We ran DFT (PBEsol) on L12 FePt3 (-1.6% biaxial strain in the (001) plane) (remark: not the ground state) and found that its mean density of states in a window of roughly ±0.2 eV centred on E_F is 1.198 states/eV per atom, its mean Fermi velocity ⟨v_F⟩ is 3.046 10⁵ m/s, its spin polarization near the Fermi level is -41.31 %, its max. atomic spin moment m_s is 3.165 μ_B, its strain energy is 8.188 meV/atom and its mean in-plane normal stress in the tension-positive convention is -5.809 GPa. Experiment gives unstrained FePt3 (Cu3Au type, Pm-3m) an ordered moment of 3.3 μB (for Fe, atomically ordered, neutron diffraction).
When Hf6RhPb2 in P-62m (+2% uniaxial strain along [0001], other dimensions held) is calculated with r2SCAN-L, the mean density of states in a window of roughly ±0.2 eV centred on E_F is 0.808 states/eV per atom.